First-principles data

HSE06 on r²SCAN geometries gives the intrinsic stacking fault (ISF) on (111) in AsIn [F4̄3m] (with a periodicity of 49 Å) (remark: the cell has little or no gap; a shift away from the gap comes only from the repetition) a theoretical band gap reduction of -0.011 eV, a valence-band offset relative to the perfect crystal (positive when the edge is higher) of 0.000 eV and a conduction-band-edge shift with respect to the defect-free crystal, ΔE_CBM of 0.011 eV.

harmonic transition-state theory on optB88-vdW//rev-vdW-DF2 gives the reaction Al(N(CH3)2)(Me-amd)* → Al(N(CH3)2)* + Me-amd* on Al/Co-terminated CoAl(110) (Me-amd: N,N'-dimethylacetamidinate) (remark: the same calculation in rev-vdW-DF2 missed its lab check on barriers) a lg(k_fwd/s⁻¹) at 200 °C of 4.7, a lg(k_fwd/s⁻¹) at 300 °C of 5.9, a lg(k_fwd/s⁻¹) at 400 °C of 6.8 and a log10 k_b (s⁻¹ per site, unit coverages) at 300 °C of 9.2.

rev-vdW-DF2 gives RuO4 adsorbed on Ru(0001) precovered with 5.9 O per nm² (1.02 nm² cell) (remark: a bond is so stretched that an adsorbate may be little more than its pieces; an adsorbed state may be short-lived; a ligand has nearly left the adsorbed molecule) a shortest bond from adsorbate Ru to surface Ru of 2.49 Å, a smallest bond length between O of the adsorbate and Ru of the surface of 1.96 Å and a length of the longest Ru-O bond within the adsorbed species of 2.37 Å.

r²SCAN ΔSCF on r²SCAN+rVV10 geometries gives an F atom (bonded to S; one of 5 alike) of intact adsorbed SF6 on bare (1̄11) surface of monoclinic HfO₂ (adsorbed at an areal density of 0.76/nm²) (remark: not checked against measurements; less sure, as electrons probably drifted into a level that the hole pulls down) a F 1s BE shift (reference: F attached to S in SF₆ vapor) of -0.47 eV and a final-state term of ΔBE(F 1s) vs. gas-phase SF₆ (reference F bonded to S) of -1.25 eV.